Simulation summary

- yttrium ruthenium nickel phosphide (Y2RuNi3P4) (P-4m2): DFT-PBEsol density of states within about 0.4 eV of the Fermi level 0.436 states/eV per atom
- gold indium antimonide (Au3In2Sb) (Cmcm): HISS density of states within about 0.4 eV of the Fermi level 0.294 states/eV per atom